{"formula": "non-crystalline Hf0.64Ta0.36O2.18", "xc": "r²SCAN", "remark": "a learned potential made the glass", "static k value": 19.650}
{"formula": "non-crystalline Ta0.71Hf0.17Zr0.12O2.355", "xc": "r2SCAN with HSE06's shift", "remark": "a learned potential made the glass", "calculated optical band gap Eg from the Tauc plot [eV]": 4.765, "refractive index n at λ = 633 nm": 2.116}
{"formula": "non-crystalline Al0.65Na0.35O1.15", "xc": "r2SCAN+rVV10", "remark": "a learned potential made the glass", "⟨Z*⟩ of Al [e]": 2.47, "⟨Z*⟩ of Na [e]": 1.06, "⟨Z*⟩ of O [e]": -1.72}
{"formula": "amorphous Ti64Si36 oxide", "xc": "r2SCAN+rVV10", "remark": "a learned potential made the glass", "specific heat capacity in the harmonic approximation at 500 K [kJ/(kg K)]": 0.864, "specific heat capacity in the harmonic approximation at 600 K [kJ/(kg K)]": 0.907}